Calculated properties

compound; space group; method; formation energy per atom [eV atom⁻¹]
Ca4MgZnP2As2; Cm; DFT-PBEsol; -1.0
orthorhombic ordered LaAuZn2In0.5Ga0.5; C222; SG4; -0.5
cubic PbNbO3; Pm-3m; DFT (r2SCAN); -2.2
orthorhombic Sc2TiPd3; Cmmm; hybrid DFT (HSE06); -0.9
trigonal VWSe3Te; P3m1; r2SCAN+rVV10; -0.6
monoclinic AgAlGeSe2S2; C2; DFT-PBEsol; -0.5
orthorhombic PrInSe2; Amm2; DFT-PBEsol; -1.3
cubic Sr2AuAs; Fm-3m; PBEsol+D3(BJ); -1.0